First-principles data

Calculations on interstitial In in In6WO12 (space group R-3) with DFT-HSE06 (remark: further charges may be stable) yield a spectral width of the emission at T = 300 K (h⁺ capture, initial q = +2) of 0.67 eV. With r2SCAN with HSE06 band edges, we obtain for a Co-for-Rh substitution (Co$_{Rh}$) in RhSbS$_3$ (space group Pnma) a spectral width of the emission at T = 300 K (h⁺ capture, initial q = -1) of 0.28 eV.